Calculated properties

magnesium difluoride (space group I4/mmm)
functional: HSE06
E_form: -3.6 eV per atom
lab value: MgF2 (P42/mnm): formation enthalpy = -1120 kJ/mol (298 K)

RbHgNiF6 (space group F-43m)
functional: r2SCAN+U
E_form: -2.0 eV per atom

LiCaBi (space group P4/nmm)
functional: r2SCAN+rVV10
E_form: -0.9 eV per atom

FeZrF6 (space group P-1)
functional: r2SCAN+U
E_form: -3.5 eV per atom

TbSI (space group Pca21)
functional: PBE
remark: 4f moments left out
net magnetization: 0.0 Bohr magnetons per atom

elpasolite Cs2NaLuCl6
functional: PBE
calculated density: 3.54 g/cm³
decomposition energy ΔE_d (compound minus competing phases): -19 meV atom⁻¹
cohesive energy (E_coh): 3.70 eV per atom

Ga3O3(PO4) (space group R3m)
functional: r2SCAN
net magnetization: 0.0 Bohr magnetons per atom

NaInS2 (space group R-3m)
functional: GW (G0W0 from r2SCAN)
calculated bandgap energy: 3.3 eV
lab value: band gap = 2.3 eV

LaIr3B2 (space group P6/mmm)
functional: PBEsol
calculated density: 14.95 g/cm³
N(E_F): 0.35 per eV per atom

Ba2ZnUO6 (space group Fm-3m)
functional: r2SCAN+U
calculated minimum direct energy gap: 2.23 eV

LiFe2RuO6 (space group R3)
functional: r2SCAN+rVV10
calculated density: 5.26 g/cm³
decomposition energy ΔE_d (compound minus competing phases): 19 meV atom⁻¹
cohesive energy (E_coh): 5.13 eV per atom

CsCl-type tin monotelluride
functional: r2SCAN+rVV10
E_form: 0.0 eV per atom
lab value: SnTe (Fm-3m): formation enthalpy = -14.5 kcal/mol (298 K)

CaLuIr4B4 (space group F222)
functional: r2SCAN
calculated density: 11.79 g/cm³
decomposition energy ΔE_d (compound minus competing phases): 9 meV atom⁻¹
cohesive energy (E_coh): 6.74 eV per atom
N(E_F): 0.34 per eV per atom

Bi4PtBr4 (space group C2/m)
functional: r2SCAN+D4
E_form: -0.5 eV per atom

Cs3MnO2(SeO3) (space group P-1)
functional: r2SCAN+U
calculated density: 4.65 g/cm³

Cu2FeVO4 (space group C2/m)
functional: r2SCAN+U
mean atomic volume: 11 Å³/atom

Tl2NiF4 (space group I4/mmm)
functional: HSE06
calculated minimum direct energy gap: 4.54 eV

simple cubic elemental phosphorus
functional: optB86b-vdW
E_form: 0.1 eV per atom
lab value: P (red): formation enthalpy = -17.6 kJ/mol (298.15 K)

RuOF3 (space group P42/mnm)
functional: r2SCAN
E_form: -1.7 eV per atom

cadmium monoantimonide (space group Fm-3m)
functional: r2SCAN+rVV10
net magnetization: 0.0 Bohr magnetons per atom

Dy3In14Mo4S32 (space group R3m)
functional: r2SCAN
remark: 4f moments left out; the magnetic order is undecided
site magnetic moment (max.): 0.20 μ_B
volume magnetization μ_0M: 0.01 T

GaAl2CrO6 (space group Cm)
functional: r2SCAN+U
mean atomic volume: 10 Å³/atom

Cs4AuI3 (space group Pm-3m)
functional: PBE
mean atomic volume: 59 Å³/atom

Li2InPb (space group P4/mmm)
functional: r2SCAN
mean atomic volume: 21 Å³/atom

CsBaNb2S6 (space group P-3m1)
functional: r2SCAN
E_form: -1.5 eV per atom

LiTiSbO5 (space group P-1)
functional: HSE06
calculated bandgap energy: 4.4 eV

Cu2MgBr4 (space group I-42m)
functional: r2SCAN+rVV10
mean atomic volume: 25 Å³/atom

RbI2Br (space group P213)
functional: HSE06
calculated bandgap energy: 3.0 eV

tungsten(IV) sulfide (space group P-3m1)
functional: PBE
calculated bandgap energy: 0.0 eV
lab value: WS2 (P63/mmc): band gap = 1.3 eV (single crystal, p-type)

CsCaAlF6 (space group F-43m)
functional: r2SCAN0
calculated bandgap energy: 10.8 eV

Tl2Ca2O5 (space group Cmcm)
functional: PBE
E_form: -1.7 eV per atom

Cs2P3 (space group Fmmm)
functional: LAK
E_form: -0.6 eV per atom